{"formula": "As4Ca2TiZr", "sg": "#10", "xc": "r²SCAN", "plasma frequency ωp [eV]": 2.17, "rms Fermi velocity ⟨v_F²⟩^(1/2) [×10⁵ m/s]": 4.98, "product of electrical resistivity ρ and carrier mean free path λ [×10⁻¹⁶ Ω m²]": 54.0, "minimum plasma frequency [eV]": 1.87, "ħω_p (max) [eV]": 2.39, "resistivity scaling figure of merit ρλ for the best axis [×10⁻¹⁶ Ω m²]": 45.5}
{"formula": "Co3Ga", "sg": "#139", "xc": "r²SCAN", "plasma frequency ωp [eV]": 6.29, "rms Fermi velocity ⟨v_F²⟩^(1/2) [×10⁵ m/s]": 5.52, "product of electrical resistivity ρ and carrier mean free path λ [×10⁻¹⁶ Ω m²]": 9.10, "minimum plasma frequency [eV]": 6.10, "ħω_p (max) [eV]": 6.66, "resistivity scaling figure of merit ρλ for the best axis [×10⁻¹⁶ Ω m²]": 8.66}
{"formula": "IrRh2Y4", "sg": "#166", "xc": "r²SCAN", "plasma frequency ωp [eV]": 3.60, "rms Fermi velocity ⟨v_F²⟩^(1/2) [×10⁵ m/s]": 4.67, "product of electrical resistivity ρ and carrier mean free path λ [×10⁻¹⁶ Ω m²]": 18.2, "minimum plasma frequency [eV]": 3.55, "ħω_p (max) [eV]": 3.62, "resistivity scaling figure of merit ρλ for the best axis [×10⁻¹⁶ Ω m²]": 18.0}
{"formula": "CuHfZn11", "sg": "#12", "xc": "r²SCAN", "plasma frequency ωp [eV]": 5.28, "rms Fermi velocity ⟨v_F²⟩^(1/2) [×10⁵ m/s]": 8.94, "product of electrical resistivity ρ and carrier mean free path λ [×10⁻¹⁶ Ω m²]": 16.8, "minimum plasma frequency [eV]": 4.53, "ħω_p (max) [eV]": 6.52, "resistivity scaling figure of merit ρλ for the best axis [×10⁻¹⁶ Ω m²]": 11.1}